Computed values

Within binary-encounter-Bethe (BEB) theory on G0W0 levels//ωB97X-D3(BJ), gaseous SiH3O (name: siloxy radical) (remark: not checked against measurements) is found to have a total electron-impact ionization cross section at 100 eV of 5.48 Å², a total electron-impact ionization cross section at 200 eV of 4.37 Å², a total electron-impact ionization cross section at 500 eV of 2.58 Å² and a total electron-impact ionization cross section at 1000 eV of 1.56 Å².

Within binary-encounter-Bethe (BEB) theory on G0W0 levels//ωB97X-D3(BJ), gaseous BH2(NCO) (name: (isocyanato)borane) (remark: not checked against measurements) is found to have a total electron-impact ionization cross section at 100 eV of 6.99 Å², a total electron-impact ionization cross section at 200 eV of 5.79 Å², a total electron-impact ionization cross section at 500 eV of 3.52 Å² and a total electron-impact ionization cross section at 1000 eV of 2.16 Å².

gaseous ZnCl2(CO) (name: carbonyldichlorozinc) was studied in binary-encounter-Bethe (BEB) theory on G0W0 levels//ωB97X-D3(BJ) (remark: not checked against measurements), where its total electron-impact ionization cross section at 100 eV equals 12.0 Å², its total electron-impact ionization cross section at 200 eV equals 10.0 Å², its total electron-impact ionization cross section at 500 eV equals 6.27 Å² and its total electron-impact ionization cross section at 1000 eV equals 3.95 Å².

Within binary-encounter-Bethe (BEB) theory on G0W0 levels//ωB97X-D3(BJ), gaseous IrF(CO) (name: carbonylfluoroiridium) (remark: not checked against measurements) is found to have a total electron-impact ionization cross section at 100 eV of 10.3 Å², a total electron-impact ionization cross section at 200 eV of 8.76 Å², a total electron-impact ionization cross section at 500 eV of 5.47 Å² and a total electron-impact ionization cross section at 1000 eV of 3.40 Å².